Calculated properties

cubic NaCu3Mn4O12 [Im-3], (110) face | r2SCAN meta-GGA | surface energy: 1.23 J/m²
orthorhombic Y5Rh4 [Pnma] | r2SCAN meta-GGA | bulk modulus: 90 GPa
LiFe2Ir4Ga [Pmm2] | r2SCAN meta-GGA | bulk modulus: 220 GPa
triclinic InGa3O6 [P-1], Zn-for-Ga substitution | r2SCAN, against HSE06's band edges | defect's deepest level, from the nearer band edge: 1.51 eV | dopant acceptor level above the valence-band top: 1.51 eV
trigonal ScFeOs2Al2 [P-3m1], (11-22) face | r2SCAN meta-GGA | surface energy: 2.21 J/m²
Ca4NiAu7 [P1], (10-1) surface, no spin | r2SCAN meta-GGA | surface energy: 0.71 J/m²
tetragonal ZrGeSb [P4/nmm] | DFT (PBEsol) | energy of formation: -0.68 eV per atom
tetragonal KAl4O2N3 [P-4m2] | r2SCAN+rVV10 | shear modulus: 70 GPa | Young's modulus: 180 GPa
stannite Cu2HgSnSe4 [I-42m], (112) face | r2SCAN meta-GGA | surface energy: 0.38 J/m²
Ca3V2H4Si2O8 [P-1] | r2SCAN meta-GGA | largest atomic moment: 1.33 μB | magnetisation: 0.00 T | lead of parallel spins over the best other order: -12 meV per magnetic atom
cubic Ti3TaN4 [Pm-3m], (100) face | r2SCAN meta-GGA (remark: on the TiTaN2 side of (100), O next to Ta, H to N and Ta) | barrier to splitting adsorbed H2O in r2SCAN: 0.32 eV | transition-state energy for splitting H2O in r2SCAN: -0.38 eV
Na6SeS5 [P31m] | DD-RSH-CAM with spin-orbit coupling | calculated excess of the least direct gap over the band gap by DD-RSH-CAM: 1.01 eV
tetragonal Sr4LaBiTe4 [I4/m], (310) face | r2SCAN+rVV10 | surface energy: 0.46 J/m²
orthorhombic InGaN2 [Pmc21], (110) face | r2SCAN meta-GGA | ionization potential: 5.38 eV
orthorhombic K3Sr2Ca2Bi3F20 [Amm2] | r2SCAN meta-GGA | bulk modulus: 72 GPa
La16Ni7VO24F16 [P1] | r2SCAN+U | energy of formation: -3.39 eV per atom
monoclinic BiTeSe4 [P2/m] | optB86b-vdW | net moment: 0.00 μB per atom
CuBe2AlTe4 [I-4] | HSE06 with spin-orbit coupling where it matters, averaged at 300 K, over all directions | mean hole mass in HSE06: 0.44 mₑ
rhombohedral ZnBe3Te4 [R3m] | DD-RSH-CAM with spin-orbit coupling | calculated band gap: 2.41 eV
trigonal barium zinc oxide [P3121], missing O atom | r2SCAN, against HSE06's band edges | O vacancy's donor level below the conduction-band bottom: 1.54 eV | defect's deepest level, from the nearer band edge: 1.95 eV
SrLaIn2As3 [P3m1] | r2SCAN meta-GGA | energy of formation: -1.07 eV per atom
Zr6Ga2C [P21/c] | r2SCAN meta-GGA (remark: the magnetic order is undecided) | net moment: 0.12 μB per atom
rhombohedral K12Hg2BiTe5 [R-3m] | r2SCAN meta-GGA | electronic permittivity by r2SCAN: 4.11
tetragonal MgPd2Al [I4/mmm] | r2SCAN meta-GGA | bulk modulus: 136 GPa
orthorhombic La4SnBiON [Pmn21], (120) face | r2SCAN meta-GGA (remark: on (120), N next to La, H to La and N) | barrier to splitting adsorbed NH3 in r2SCAN: 0.69 eV | transition-state energy for splitting NH3 in r2SCAN: -0.24 eV
TiGeF6 [P1] | r2SCAN meta-GGA | shear modulus: 7 GPa | Young's modulus: 17 GPa
tetragonal Hf2GeSi3 [I-4m2] | r2SCAN meta-GGA | volume: 16.6 Å³ per atom
tetragonal Ta2W2Co2PbSn [I4/mmm], (001) face | r2SCAN meta-GGA | surface energy: 0.12 J/m²
rhombohedral Ca3LaSb3 [R-3], (0001) face | r2SCAN+rVV10 | surface energy: 0.49 J/m²
Ag3Mg2O2(AsO4) [Cm] | r2SCAN meta-GGA | volume: 14.2 Å³ per atom
Ti5MoSb3 [P63/mcm] | r2SCAN meta-GGA | bulk modulus: 127 GPa
CaPtCu4 [P-6m2], (11-20) surface | r2SCAN meta-GGA | surface energy: 1.42 J/m²